We ran LAK on WPt2 [No. 71] (remark: not checked against measurements) and found that its ballistic conductance per unit area across the (111) plane is 1.02 ×10¹⁵ S/m² and its direction-averaged specific Sharvin conductance is 0.831 ×10¹⁵ S/m².